At the HSE06 ΔSCF on r2SCAN+rVV10 geometries level, a C atom (in C4H10Ga; bonded to 3 H and C; one of 2 alike) of reacted GaEt3 (split into C4H10Ga (on Ge) and C2H5 (on Ge)) on pristine p(2×2)-reconstructed Ge(100) with buckled dimers (coverage 0.78 per nm²) (remark: its lab check passed, but had no case like this; other products may be lower) shows a BE(C 1s) relative to E_vac of the surface prior to adsorption (single-line experimental calibration) of 289.29 eV. At the r2SCAN+rVV10 level, HCl-adsorbed Cu2O(111) (surface density 7.3 HCl nm⁻², no preadsorbed species) (1.24 nm² cell) (remark: a rebuilt layer, which a real surface needn't reach; from a provisional projection) shows a mean ICOHP of the intact back bonds to Cu, O before the modification (surface Cu bonded to 1 Cl of the added atoms) of -1.30 eV and a mean ICOHP of the intact back bonds to Cu, O after the modification (surface Cu bonded to 1 Cl of the added atoms) of -1.21 eV. At the PBEsol level, ZrO2 in the antipolar Pbca structure, dual-substituted on the cation sublattice with 6.25% Sr and 6.25% W (stress-free, one quasi-random Zr28Sr2W2O64 cell) (remark: not checked against measurements) shows a smallest pseudocubic lattice constant of 5.052 Å, a b_pc (a_pc ≤ b_pc ≤ c_pc) of 5.100 Å and a longest pseudocubic lattice constant of 5.254 Å. At the HSE06-D3//r2SCAN+rVV10 level, HNMe2 adsorbed on α-cristobalite SiO2(101) with 4.9 NH2 per nm² (coverage 0.61 per nm², intact) (remark: not checked against measurements; the surface is metastable, as it has a lower form) shows an adsorption energy, negative when adsorption is favourable of -0.56 eV.